Calculated properties

When a Zn atom (bonded to 4 O; to 3 O without the defect; 3.01 Å from the defect) at interstitial H (charge +1; as a hydroxyl; nearest metals In at 2.6 Å, In at 2.7 Å, Zn at 3.0 Å, Zn at 3.6 Å and Zn at 3.8 Å) in amorphous InGaZnO4 of low density (4.75 g/cm³) is calculated with HSE06 on r2SCAN geometries (remark: such values missed their lab check; a learned potential made the glass), the ⁶⁷Zn NMR quadrupolar coupling parameter C_Q is -48.4 MHz.